{"compound": "TaTiSi2", "system": "thin (010)-oriented layer, approximately 10 Å thick, indexed in the ordered unit cell, with V on the outermost Ta sites", "method": "DFT-PBEsol", "WF [eV]": 4.31}
{"compound": "L10-ordered MnGa(101)", "system": "6.5 Å thick", "method": "DFT-PBEsol", "WF [eV]": 4.50}
{"compound": "NbMoN2(11-20)", "space_group": "P6_3/mmc, no. 194", "system": "7.3 Å thick", "method": "DFT-PBE", "WF [eV]": 3.82}
{"compound": "h-TiAl2(010)", "system": "6.0 Å thick", "method": "DFT (LDA)", "WF [eV]": 4.47}
{"compound": "HgLiTe(100)", "space_group": "Pnma, no. 62", "system": "15.7 Å thick", "method": "DFT-r2SCAN", "remark": "doubtful: the cells may differ in a second way, such as a distortion that only some of them made, so their differences needn't come from the stated change", "WF [eV]": 4.92}
{"compound": "LiSbTe2(10-10)", "space_group": "P-3m1, no. 164", "system": "3.7 Å thick", "method": "optB88-vdW", "WF [eV]": 5.36}
{"compound": "half-Heusler VFeSb(110)", "system": "6.1 Å thick", "method": "DFT (LDA)", "WF [eV]": 4.61}
{"compound": "LiSnSb", "space_group": "Cmc21", "system": "(100) surface, 4.3 Å film", "method": "DFT-PBE", "WF [eV]": 3.58}